First-principles data

Li<sub>2</sub>Na<sub>3</sub>O<sub>5</sub>Sb (C2/m) by HSE06 hybrid DFT -> theoretical minimum direct energy gap 4.34 eV
As<sub>4</sub>CuGaGeSi (I-4) by HSE06 hybrid DFT -> theoretical minimum direct energy gap 1.11 eV
trisodium niobate (I-43m) by HSE06 hybrid DFT -> theoretical minimum direct energy gap 5.75 eV
copper aluminium disulphide (P-42c) by r2SCAN meta-GGA -> theoretical minimum direct energy gap 2.07 eV [measured: CuAlS2 (chalcopyrite, I-42d): band gap = 3.49 eV]